Simulation summary

r2SCAN predicts that PaCr2Na3Se6 in #12 has a magnetic polarization J of 0.34 T and a Fermi-level spin polarization of 100 %.